Calculated properties

NbTi₅C₃ (space group P31m, No. 157); DFT (r2SCAN); mean atomic volume: 13 A^3/atom
antifluorite Li₂O; DD-RSH-CAM; computed Eg (direct): 9.189 eV
ZnMg₅S₂Te₄ (space group P3m1, No. 156); DFT (r2SCAN); harmonic mean of the directional hole effective masses: 0.487 mₑ
La2PtS (space group R-3m), on the lattice of La2PtSe; DFT (LDA); average DOS within approximately ±0.2 eV of the Fermi level: 0.690 states/eV per atom; ⟨vF⟩: 2.679 10⁵ m/s
ZnBe₅O₆ (space group P31m, No. 157); DFT (PBEsol); ΔEf: -2.6 eV/atom
Sc₂CuO (space group R3m, No. 160); SevenNet-0 (machine-learned potential); mean atomic volume: 14 A^3/atom
Zn₂MgSrGe₂ (space group P3̄m1, No. 164), -1.6% isotropic strain within the (0001) plane; r2SCAN+rVV10; mean atomic volume: 20 A^3/atom
MgMoSe4 (space group C2/c), -3% biaxial strain in the (010) plane; DFT (LDA); mean atomic volume: 23 A^3/atom
LaPtSb (space group I41md); hybrid DFT (HSE06); average DOS within approximately ±0.2 eV of the Fermi level: 0.397 states/eV per atom
IrNi4 (space group I4/m); DFT (PBEsol); transverse sound velocity vt of the polycrystalline aggregate: 2.967 km/s; Debye temperature from elastic constants: 442.3 K
GaCuNaBO₄ (space group I4̄, No. 82); DFT (PBEsol) (remark: without LO-TO splitting); maximum zone-center phonon frequency (no LO-TO splitting): 875 1/cm
La2CuAl3 (space group P3m1); DFT (PBEsol); mean atomic volume: 23 A^3/atom
PtMoW₂ (space group P4/mmm, No. 123); DFT (LDA); mean atomic volume: 15 A^3/atom
NaLiZnSnSe4 (space group Pc); DFT (LDA); computed Eg (direct): 1.361 eV
monoclinic Cu₂GeS₃ (space group Cc, No. 9), uniaxial [001] strain of +1.6%; DFT (r2SCAN); mean atomic volume: 18 A^3/atom
Sc₂GeTe (space group R3m, No. 160); DFT (PBEsol); c13: 56.96 GPa; c33: 112.1 GPa; c44: 48.61 GPa; isotropically averaged Drude plasma energy: 2.544 eV; intraband plasma energy for polarisation parallel to the basal plane: 2.321 eV; free-carrier plasma energy in the c direction: 2.938 eV